Computed values

Q: What does LDA give for Ge2Y in I41/amd?
A: The density of states within about 0.4 eV of the Fermi energy is 0.368 states/eV per atom.

Q: What does HSE06 give for Au2CuLa in Cmcm?
A: The density of states within about 0.4 eV of the Fermi energy is 0.388 states/eV per atom.

Task: estimate the r²SCAN result for FeMnNb in Imma.
Answer: density of states within about 0.4 eV of the Fermi energy 1.340 states/eV per atom

Task: estimate the PBEsol+SOC result for MgMnSe2 in P4/nmm (4 + 4 superlattice) (remark: not the ground state).
Answer: density of states within about 0.4 eV of the Fermi energy 0.218 states/eV per atom, maximum site-projected spin moment 4.292 μ_B and max. abs. orbital moment on a single atom 0.015 μ_B